Calculated properties

formula; symmetry; system; theory; remark; result
rhombohedral Ca2MgZn3; R-3m; -; r²SCAN+rVV10; -; "Wulff-averaged surface energy 0.906 J m-2; ECS flatness 1; elongation ratio of the Wulff shape 1.12; sphericity of the Wulff shape 0.98; 5 nm particle formation energy -0.064 eV/atom"
YAG (Y3Al5O12); Ia-3d; -; HSE06; with a line 88% as strong at 365 cm⁻¹; frequency of the most intense Raman mode above 50 cm⁻¹ calculated with HSE06 788 cm^-1
orthorhombic OSn; Pmn21; H interstitial defect; the study of a defect in DD-RSH-CAM (with r²SCAN+rVV10's lattice and size correction); -; "EA − E_VBM of the defect (DD-RSH-CAM) 1.80 eV; DD-RSH-CAM energy separation between the deepest defect level and the nearer of the VBM and CBM 0.65 eV; interstitial H donor level below the CBM (DD-RSH-CAM) 0.65 eV; DD-RSH-CAM defect formation energy of the +1 hydrogen interstitial at the valence band edge (relative to gaseous H2) -0.12 eV"
rhombohedral Ba2O6PrSb; R-3; U: 5, valence: 3, element: Pr; r²SCAN+U, with Pr³⁺ and U = 5 eV; -; "energy position of the topmost occupied 4f state from r²SCAN+U -0.6 eV; energy position of the first unoccupied 4f state from r²SCAN+U 5.0 eV"